Simulation summary

RPBE run on Cl diffusion along the Σ7 (321)[-111] symmetric tilt grain boundary in bcc Mo (remark: the same calculation in r2SCAN missed its lab check) finished: energy of substitutional Cl relative to the lowest-energy Cl configuration there = 0.18 eV, energy of the Cl_Mo–V_Mo pair relative to the most stable Cl state there = 0.79 eV, relative energy of the Cl interstitial or interstitialcy, referenced to the most stable Cl state there = 0.00 eV
one-shot HSE06 on r²SCAN+rVV10 orbitals and geometries run on a free-standing (100) film of 6 cation layers cut from antipolar orthorhombic (Pbca) HfO2, indexed on a 10.0 × 5.2 × 5.0 Å cell, with 1 HF taken up on each face per 26 Å² cell (remark: not checked against measurements; the bare film is only metastable) finished: reaction energy per HF taken up by the bare film (negative if exothermic) = -2.307 eV
optB88-vdW//rev-vdW-DF2 run on reaction Co(tmeda)Cl2* → Co(tmeda)Cl* + Cl* on Si-terminated CoSi2(111) precovered with 5.4 CH3 per nm², 1.49 nm² cell, tmeda: tetramethylethylenediamine (remark: the same calculation in rev-vdW-DF2 missed its lab check on clean surfaces' barriers; the surface itself rearranges; the barrier may be too low, as DFT didn't follow the whole path; the clean surface was searched harder than the layer) finished: ΔE_TS relative to the clean surface (gas-phase reference for both) = 0.04 eV
optB88-vdW//rev-vdW-DF2 run on SiH2Cl2* → SiHCl2* + H* on the Si-terminated TaSi2(10-12) surface with 7.9 CH3/nm² preadsorbed, surface cell area 1.53 nm² (remark: not checked against measurements; the surface itself rearranges; an adsorbed state may be short-lived; it may split as it lands; the layer rearranges into a higher form than its reference, and a lower one may exist; the layer has a lower arrangement that the search missed) finished: energy change of the surface reaction, each species adsorbed on its own = -0.22 eV
PBEsol on r²SCAN geometries run on NbSi2 (space group P6222), Y on Si's site, rich limits set by the pure elements or spontaneous vacancies, ignoring other compounds (remark: not checked against measurements) finished: solution energy of Y under Nb-rich conditions, relative to bulk Y = 1.98 eV, solution energy of Y under Si-rich conditions, relative to bulk Y = 2.97 eV
PBEsol (partly with r²SCAN force constants) + T-matrix and Boltzmann transport run on zinc-blende ZnSe (space group F-43m), As on Se's site, charge -1, no free-carrier scattering, 1e20 defects/cm³ (remark: the same calculation in r2SCAN missed its lab check on dopants that give free carriers; the defect's scattering is probably a little low; the change in the bonds probably reaches beyond the atoms calculated) finished: average inverse phonon lifetime due to defects at 0.5 THz = 0.0019 ns⁻¹, average inverse phonon lifetime due to defects at 1 THz = 0.081 ns⁻¹, average inverse phonon lifetime due to defects at 1.5 THz = 2.6 ns⁻¹, average inverse phonon lifetime due to defects at 2 THz = 20 ns⁻¹, average inverse phonon lifetime due to defects at 3 THz = 11 ns⁻¹
transition-state theory on RPBE with r²SCAN+rVV10's prefactor run on one adsorbed Pt atom on an W(100) substrate (remark: the same calculation in r2SCAN+rVV10 missed its lab check on barriers) finished: single-path hopping rate in the most favorable direction at 25 °C = 9.1 s⁻¹, single-path hopping rate in the most favorable direction at 100 °C = 1600 s⁻¹, single-path hopping rate in the most favorable direction at 250 °C = 610000 s⁻¹, single-path hopping rate in the most favorable direction at 400 °C = 1.6e+07 s⁻¹
harmonic transition-state theory on rev-vdW-DF2 run on elementary step Ir(CH2CHCH2)3* → Ir(CH2CHCH2)2(CH2CHCH)* + H* on CO-covered Ir(211) with 7.7 preadsorbed CO per nm², surface cell area 1.82 nm² (remark: this method missed its lab check on clean surfaces' barriers; any barrier to entering the layer is left out; may be too fast, as any rise to the separated fragments isn't counted) finished: log10 of the probability of reaction per impinging gas molecule at 300 °C, provided the layer does not block it = 0.0
rev-vdW-DF2 run on Ti(CH3)Cl3* dissociation to Ti(CH3)Cl2* + Cl* over I-precovered (5.9 nm⁻²), Si-terminated C54-TiSi2(111), surface cell area 1.36 nm² (remark: this method missed its lab check on clean surfaces' barriers; an adsorbed state may be short-lived; the layer has a lower arrangement that the search missed) finished: E_a from the adsorbed reactant = 0.38 eV
optB88-vdW run on boron nitride (BN) (space group P6_3/mmc, No. 194), layered hexagonal form, shear on (10-10) in [-12-10], remaining stress components zero finished: shear component of the Cauchy stress at an imposed shear strain of 1.4% = 4.78 GPa
HSE06-D3(BJ)//r²SCAN+rVV10 with a ωB97M-V cluster correction run on α-cristobalite SiO2(101) surface with 4.9 single silanol groups/nm², reaction O-SiMe2Cl* + H2O → O-SiMe2(OH)* + HCl (co-reactant's ligand exchange; following O-H* + SiMe2Cl2 → O-SiMe2Cl* + HCl; the grafted Si is bonded to one O of the surface), 1.63 nm² supercell (remark: r2SCAN+rVV10 missed its lab check on barriers; a higher saddle may lie on the way) finished: activation energy from the adsorbed state = 1.09 eV, E(TS) − E(separated reactants) = 0.37 eV, activation barrier for the reverse reaction, starting from the adsorbed products = 0.95 eV
DFT-HSE06 run on orthorhombic antimony selenide (space group Pnma, No. 62), interstitial Au (Au_i) (remark: this charge state isn't settled) finished: d_min(Au–Se), q = +3 = 2.51 Å, d_min(Au–Se), q = +1 = 2.39 Å, d_min(Au–Se), q = -1 = 2.68 Å